ZB GaAs, pair made of a Ga-site vacancy and Ga-site Si, charge -2, atom: As with 1 Si at 2.36 Å and 2 Ga at 2.46 Å, 2.3 Å from the defect; HSE06 ΔSCF on r2SCAN geometries (remark: such values missed their lab check; one k-point can split like atoms by about 0.3 eV); core-level As 3d binding-energy shift (relative to the perfect crystal): -0.72 eV